Calculated properties

DFT (r2SCAN) gives Cd$_2$SnCuO$_4$ (Imm2) a density of states within about 0.2 eV of the Fermi energy of 0.234 states/eV per atom.
DFT (r2SCAN) gives SrAu3Pb (P4/nmm) (on the lattice of SrAu3Ge) a density of states within about 0.2 eV of the Fermi energy of 0.398 states/eV per atom.
DFT (LDA) gives NaFeP (P4/nmm) (under 3 GPa pressure) a density of states within about 0.2 eV of the Fermi energy of 0.413 states/eV per atom.
OFR2 gives Nb$_2$Co$_3$Mo (R$\bar{3}$m) a density of states within about 0.2 eV of the Fermi energy of 1.129 states/eV per atom.
DFT-PBEsol gives ordered Zr$_{0.5}$Ti$_{0.5}$N (C2/m) (uniaxially strained by -3% along [100]) a density of states within about 0.2 eV of the Fermi energy of 0.379 states/eV per atom, a strain energy per atom of 11.14 meV per atom and a σ (uniaxial, tension positive) of -11.01 GPa.
TM predicts that γ''-NbNi3 (I4/mmm) (+1.5% biaxial strain in the (001) plane, other dimensions held) has a density of states within about 0.2 eV of the Fermi energy of 0.439 states/eV per atom and a mean Fermi speed of 3.874 10⁵ m/s.
DFT-PBEsol predicts that MgZrZn (P4/nmm) has a density of states within about 0.2 eV of the Fermi energy of 0.564 states/eV per atom, a Young's modulus E in the Hill approximation of 97.18 GPa, a second-order elastic constant C$_{11}$ of 120.8 GPa, a second-order elastic constant C$_{12}$ of 40.50 GPa, a second-order elastic constant C$_{13}$ of 54.94 GPa and a second-order elastic constant C$_{33}$ of 88.58 GPa.
r²SCAN+SOC predicts that Cr$_3$Si (trichromium silicide) (Fm$\bar{3}$m) (remark: doubtful) has a density of states within about 0.2 eV of the Fermi energy of 0.678 states/eV per atom, a largest atomic spin magnetic moment of 2.239 Bohr magnetons and a largest magnitude of the atomic orbital moment μ$_L$ of 0.014 Bohr magnetons.